{"formula": "YRu4As12", "sg": "No. 204", "xc": "vdW-DF3-opt2", "electronic DOS in a window of about ±0.4 eV centered on the Fermi energy [states/eV per atom]": 0.405}
{"formula": "RbPtO6I", "sg": "P312", "case": "(11-20) surface, 10.4 Å film", "xc": "GGA-PBEsol", "electron affinity [eV]": 5.25}
{"formula": "VAlO3(0 0 1)", "sg": "No. 11", "case": "14.0 Å film", "xc": "HSE06", "remark": "not the ground state", "electron affinity [eV]": 4.30}
{"formula": "Ba2LaTaO6", "sg": "No. 148", "case": "Ce(Ba), 25% Ce", "xc": "r²SCAN", "total magnetization of the cell [μB]": 2, "highest spin magnetic moment among all atomic sites [μB]": 1.212}